With r2SCAN+D3(BJ), we obtain for orthorhombic ordered Ga$_{0.5}$Al$_{0.5}$As(1 0 0) surface in Imm2, no. 44 (9.3-Å-thick slab) a specific surface energy of 0.61 J/m2.
With r2SCAN, we obtain for orthorhombic F$_5$Rb$_2$Ti(0 1 0) surface in Immm, no. 71 (12.6-Å-thick slab) a specific surface energy of 0.49 J/m2.
With PET-MAD-S 1.6 (machine-learned potential), we obtain for orthorhombic Au$_3$Cu(1 1 0) surface in Pmmm, no. 47 (8.1-Å-thick slab) a specific surface energy of 1.18 J/m2.
With BEEF-vdW, we obtain for orthorhombic dititanium carbide(1 0 0) surface in Pnma, no. 62 (14.9-Å-thick slab) (remark: doubtful: it includes the strain energy of another functional's geometry) a specific surface energy of 2.58 J/m2.
With r2SCAN+SOC, we obtain for the (001) surface of Ag8In in I4/mmm (6.2 Å film) (remark: doubtful: it includes the strain energy of another functional's geometry) a specific surface energy of 0.95 J/m2.
Calculations on the (101) surface of Ti5Te4 in I4/m (10.3 Å film) with vdW-DF3-opt1 (remark: doubtful: it includes the strain energy of another functional's geometry) yield a specific surface energy of 1.36 J/m2.
With mBEEF, we obtain for tetragonal BiGaSn$_2$(1 1 0) surface in I$\bar{4}$2d, no. 122 (9.1-Å-thick slab) (remark: doubtful: it includes the strain energy of another functional's geometry) a specific surface energy of 0.54 J/m2.
Calculations on the (110) surface of Au3Ag2 in I4/mmm (6.1 Å film) with EAM (force field) yield a specific surface energy of 1.02 J/m2.
With HSE06, we obtain for rhombohedral Cl$_6$MnSnTl$_2$(11$\bar{2}$0) surface in R$\bar{3}$, no. 148 (14.8-Å-thick slab) (remark: not the ground state) a specific surface energy of 0.07 J/m2.
With r2SCAN+SOC, we obtain for hexagonal AuLa$_2$Si$_2$Zn(11$\bar{2}$0) surface in P$\bar{6}$m2, no. 187 (4.3-Å-thick slab) a specific surface energy of 1.26 J/m2.
Calculations on orthorhombic BrF$_2$K$_3$(1 0 0) surface in Immm, no. 71 (4.3-Å-thick slab) with PBEsol yield a specific surface energy of 0.25 J/m2.
With HSEsol, we obtain for AlB2-type magnesium diboride(10$\bar{1}$1) surface in P6/mmm, no. 191 (8.5-Å-thick slab) (remark: doubtful: it includes the strain energy of another functional's geometry) a specific surface energy of 2.06 J/m2.
Calculations on alpha″-Fe$_8$N(1 0 1) surface (8.3-Å-thick slab) with r2SCAN yield a specific surface energy of 2.53 J/m2.
With LDA, we obtain for orthorhombic CuSbTe(1 1 0) surface in Pnma, no. 62 (8.2-Å-thick slab) (remark: doubtful: it includes the strain energy of another functional's geometry) a specific surface energy of 0.57 J/m2.
Calculations on monoclinic lanthanum indate(0 1 0) surface in P2$_1$/m, no. 11 (8.2-Å-thick slab) with PET-OMat-S (machine-learned potential) yield a specific surface energy of 0.76 J/m2.
With PBEsol, we obtain for the (110) surface of UNi2In in Fm-3m (4.5 Å film) a specific surface energy of 1.48 J/m2.
Calculations on tetragonal Al$_5$Ir$_4$Ti(1 1 0) surface in P4/mmm, no. 123 (4.2-Å-thick slab) with r2SCAN yield a specific surface energy of 2.21 J/m2.
With PET-OMat-S (machine-learned potential), we obtain for tetragonal B$_2$CRh$_2$Sm(1 0 0) surface in I4/mmm, no. 139 (3.8-Å-thick slab) a specific surface energy of 1.64 J/m2.
With TM, we obtain for monoclinic Co$_3$Fe$_2$Ni$_2$(1 0 0) surface in C2/m, no. 12 (11.5-Å-thick slab) (remark: doubtful: it includes the strain energy of another functional's geometry) a specific surface energy of 3.10 J/m2.
With MACE-MPA-0 (machine-learned potential), we obtain for the (11-20) surface of HfCuZn in P-6m2 (8.6 Å film) a specific surface energy of 1.55 J/m2.
With MACE-MPA-0 (machine-learned potential), we obtain for monoclinic AlGa$_5$N$_3$Sb$_3$(0 1 0) surface in Cm, no. 8 (16.7-Å-thick slab) a specific surface energy of 0.19 J/m2.
Calculations on the (110) surface of Zr2Co3Si4 in Cmce (4.8 Å film) with LDA (remark: doubtful: it includes the strain energy of another functional's geometry) yield a specific surface energy of 2.56 J/m2.
Calculations on tetragonal cadmium fluoride(1 1 0) surface in P4$_2$/mnm, no. 136 (14.5-Å-thick slab) with SevenNet-0 (machine-learned potential) yield a specific surface energy of 0.36 J/m2.
With MACE-MPA-0 (machine-learned potential), we obtain for the (010) surface of Si2CGe in C2/m (3.5 Å film) a specific surface energy of 0.53 J/m2.
With N12, we obtain for monoclinic Al$_2$Sc$_3$Zn$_4$(0 0 1) surface in C2/m, no. 12 (7.3-Å-thick slab) (remark: doubtful: it includes the strain energy of another functional's geometry) a specific surface energy of 1.42 J/m2.
With HSE06, we obtain for tetragonal Co$_2$V$_2$Zn(1 0 1) surface in P4/mbm, no. 127 (9.9-Å-thick slab) (remark: doubtful: it includes the strain energy of another functional's geometry) a specific surface energy of 2.71 J/m2.
With PBEsol, we obtain for wurtzite-derived cadmium germanium nitride(0 1 0) surface (6.9-Å-thick slab) a specific surface energy of 1.54 J/m2.
With LDA, we obtain for the (101) surface of SrMgZn in P4/nmm (7.9 Å film) (remark: doubtful: it includes the strain energy of another functional's geometry) a specific surface energy of 0.76 J/m2.
With vdW-DF-C09, we obtain for the (11-20) surface of BaRh2In in R-3m (4.6 Å film) (remark: doubtful: it includes the strain energy of another functional's geometry) a specific surface energy of 1.22 J/m2.
With HSE06, we obtain for orthorhombic HgSSe$_2$Zn$_2$(0 1 0) surface in Imm2, no. 44 (8.1-Å-thick slab) a specific surface energy of 0.29 J/m2.
Calculations on rhombohedral Pb$_3$S$_2$Se$_3$Sn$_2$(11$\bar{2}$0) surface in R3m, no. 160 (4.2-Å-thick slab) with HSE06 yield a specific surface energy of 0.12 J/m2.
Calculations on the (110) surface of LaYCu2 in Fm-3m (12.4 Å film) with MS-B86bl (remark: doubtful: it includes the strain energy of another functional's geometry) yield a specific surface energy of 0.91 J/m2.